Simulation summary

With ωB97X-D3(BJ), we obtain for the product complex for the gas-phase ligand-exchange reaction MoO(CH₃)Cl₃ + Al(CH₃)₃ → MoO(CH₃)₂Cl₂ + Al(CH₃)₂Cl (S = 0) an Al–Cl distance (bond formed in the reaction) of 2.22 angstrom and a Mayer bond order of the Al–Cl bond formed in the reaction of 0.75.